First-principles data

Formula & Symmetry & System & Theory & Remark & Result \\
\hline
PdSe (palladium(II) selenide) & P4₂/m, No. 84 & - & r2SCAN meta-GGA & - & top edge of the filled d states -0.84 eV \\
Ni₂V₄O₉ & Cc, No. 9 & - & r2SCAN+U & - & density 5.22 g/cm³; energy above competing phases 29 meV/atom \\
Zr₅H₈ & I4/m, No. 87 & - & DFT (PBEsol) & - & magnetic moment 0.0 μB/atom \\
LiTcO₄·3H₂O & P6₃mc, No. 186 & - & r2SCAN+rVV10 & - & formation energy -1.4 eV/atom \\
HfPtGe & Pnma, No. 62 & spin polarization neglected & r2SCAN meta-GGA & - & formation energy -1.0 eV/atom \\
Lu2Mn2O7 & Fd-3m & - & a test of r2SCAN's magnetic order (no splitting calculated) & not an altermagnet & mean altermagnetic splitting in HSE06 0.000 eV \\
PdPS (palladium phosphide sulfide) & Pbcn, No. 60 & (100) surface & r2SCAN+rVV10 & - & surface energy 0.2 J/m2 \\
Hf₃GaN & Pm3̄m, No. 221 & - & r2SCAN meta-GGA & - & formation energy -0.8 eV/atom \\
(100)-oriented FeSi-type osmium monosilicide surface & - & - & r2SCAN meta-GGA & - & surface energy 2.4 J/m2 \\
(001)-oriented Ni₃PtSi₄ surface & P2₁/m, No. 11 & spin polarization neglected & r2SCAN meta-GGA & - & surface energy 1.7 J/m2 \\
Li₅Fe₇O₁₂ & C2, No. 5 & - & the RPA on the spins' coupling (on r2SCAN+U's orbitals) & - & lead of parallel spins by the RPA -43 meV per magnetic atom \\
ZrMo₃N₄ & Pm3̄m, No. 221 & - & r2SCAN meta-GGA & - & largest atomic moment 1.05 μB; magnetisation 0.08 T; size of the spin polarisation at Fermi level 9 %; lead of parallel spins over the best other order -70 meV per magnetic atom \\
CaCo₂Ni₃ & Cmmm, No. 65 & - & r2SCAN meta-GGA & - & density 6.76 g/cm³; energy above competing phases 66 meV/atom; cohesive energy 4.26 eV/atom; states at Fermi level 0.74 per eV per atom \\
NbB₃ & C2/c, No. 15 & - & r2SCAN meta-GGA & - & volume 9 Å³/atom \\
MnCu3 & Pm-3m & (211) surface & r2SCAN meta-GGA & - & surface energy 1.6 J/m2 \\
Ca₂RuO₄ (dicalcium ruthenate) & P2₁/c, No. 14 & - & r2SCAN meta-GGA & - & magnetic moment 0.3 μB/atom \\